Calculated properties

Task: estimate the HSE06 result for CoRh(10-10) in P-3m1 (6.8 Å thick film).
Answer: theoretical band gap 0.00 eV

Task: estimate the PBEsol result for Sc6Te4S in C2/m (remark: doubtful: the cell and its end members may not have kept one structure).
Answer: enthalpy of mixing ΔH_mix from the C2/m end members Sc6S5 and Sc6Te5 -9.977 meV per atom

Task: estimate the optPBE-vdW result for a neutral V_{Ag} center in AgGeTaO5 in C2/c (cell size N_atoms = 32).
Answer: net μ_spin per cell 1 μ_B and largest single-site spin moment (m_max) 0.196 μ_B

Q: What does GAM give for Y2OS2(001) in P2_1/c (10.1 Å thick film)?
A: The ionization potential is 6.06 eV.

Task: estimate the HISS result for the (010) surface of Ba2Cu2HfS5 in C2/m (3.9 Å film).
Answer: electron affinity χ 2.41 eV

Q: What does WC give for Zn2MnN3(110) in Cmc2_1 (9.4 Å thick film) (remark: not the ground state)?
A: The total magnetic moment per atom is 0.32 μB/atom.

Q: What does HSE06+D3 give for an isolated sheet of Mg2SeI2 in R-3m (2-layer stack)?
A: The energy of cleavage is 0.16 J m-2.

Q: What does LDA give for PdMg7C4 in Amm2 (mid pair) (remark: doubtful: it includes the strain energy of another functional's geometry)?
A: The defect pairing energy (negative when pairing is favourable) is -0.640 eV.

Q: What does PBEsol give for a neutral Ni_{Cu} center (next to 4 Al and 8 Cu) in Al2Cu5Ni in P4/mmm (cell size N_atoms = 32)?
A: The density of states N(E) averaged over approximately EF ± 0.4 eV is 0.393 states/eV per atom.

Task: estimate the MACE-MPA-0 (machine-learned potential) result for ScAcTeO6(11-20) in P312 (10.7 Å thick film).
Answer: surface energy 1.10 J m-2

Task: estimate the r2SCAN result for NiZn3O4 in Cmmm (remark: not the ground state; doubtful).
Answer: hole effective mass (harmonic mean over directions) 0.879 m₀

Task: estimate the r²SCAN+SOC result for SnSi3C(010) in Imm2 (3.8 Å thick film).
Answer: E_vac − EF 4.47 eV